pristine Ru(0001), tricarbonyl(trimethylenemethane)ruthenium adsorbed on a full inhibitor layer of butylamine (bound by BuNH2 → C4H10N* + ½ H2; 2.5 per nm²), less one molecule per cell,, supercell area of 1.57 nm² by r2SCAN+rVV10 → shortest carbon–ruthenium distance, from the molecule to the surface 1.99 Å, z(Ru, precursor) − z(top heavy atom, undisturbed layer) -2.0 Å, sum of the Bader net atomic charges over the adsorbed molecule -1.67 e